Simulation summary

* triclinic Cd2B2O5 in P-1, Zn atom occupying a Cd lattice site (site 2 of 2), 1 of 8 replaced: DFT-HSE06 theoretical widest gap near the Fermi level 4.454 eV, theoretical gap between filled and empty levels 4.454 eV
* argutite (GeO2): DFT-HSE06 theoretical widest gap near the Fermi level 3.820 eV, theoretical gap between filled and empty levels 3.820 eV [experiment: band gap 4.68 eV (rutile)]